First-principles data

Q: What does DFT-HSE06 give for a titanium-on-hafnium substitution in ferroelectric orthorhombic hafnium(IV) oxide (spin magnetic moments of 2 and 1 μB in charge states +2 and +1, respectively) (remark: the same atoms are lower as another defect; from an extrapolated curve; such values missed their lab check)?
A: The reorganization energy in charge state +2, from the optimized geometry of charge state +1 is 1.12 eV and the Huang–Rhys factor on the q = +2 potential energy surface, starting from the q = +1 structure is 36.